Formula; Symmetry; System; Method; Calculated lowest direct band-gap energy E_dir [eV]
cubic BeZn3Te4 (beryllium zinc telluride); P-43m, No. 215; biaxially strained by -3% in the (001) plane; r2SCAN+rVV10+SOC; 1.764
trigonal MgZn5Te6 (magnesium zinc telluride); P3m1, No. 156; biaxially strained by +0.8% in the (10-10) plane; GLLB-SC; 1.935